compound & space group & system & functional & remark & result \\
\hline
IGZO & P2/m & Ga$_\text{Zn}$–V$_\text{Zn}$ complex, Ga and Zn ordered in rows, charge 0, spin 1/2, about Cs symmetry, nucleus: In with 6 O at 2.13 to 2.24 Å, 2.22 Å from the atom with the most spin, mean of 2 alike & r2SCAN on HSE06 geometries & this charge is never the stable one & ¹¹⁵In nuclear quadrupole coupling constant 180 MHz; spin density integrated over the atom's Voronoi cell -0.006 electrons \\
α-quartz silica & - & B$_\text{Si}$–F$_\text{O}$ complex, charge 0, C1 symmetry, local vibrational mode: the highest of 5, mainly a stretch of O-B & HSE06 at r2SCAN's lattice & its lab check passed, but had no case like this & mode frequency (harmonic) 1377 cm⁻¹ \\